Calculated properties

Calculations on Sn₄GeSiC₂ (space group Pm) (+1.5% uniaxial strain along [100]) with r2SCAN yield an electronic density of states near the Fermi level (within about 0.2 eV) of 0.192 states/eV per atom, a strain energy of 2.060 meV atom⁻¹ and a uniaxial tensile stress (negative in compression) of 1.972 GPa. With rVV10, we obtain for PuGe (space group Pnma) (+1.5% biaxial strain in the (100) plane) an electronic density of states near the Fermi level (within about 0.2 eV) of 2.716 states/eV per atom, a spin polarisation of the electronic states near the Fermi level of 87.39 % and a maximum atom-resolved spin moment of 5.040 μB. With HSE06, we obtain for Sr4CaZn (space group P4/mmm) (-3.6% biaxial strain in the (001) plane, other dimensions held) an electronic density of states near the Fermi level (within about 0.2 eV) of 0.947 states/eV per atom, a strain energy of 13.81 meV atom⁻¹ and a mean biaxial stress (tension positive) of -1.446 GPa. With PBEsol, we obtain for FeGd₂MgO₆ (space group C2/m) (at 6 GPa) an electronic density of states near the Fermi level (within about 0.2 eV) of 0.518 states/eV per atom, a spin polarisation of the electronic states near the Fermi level of -100 % and a maximum atom-resolved spin moment of 6.790 μB.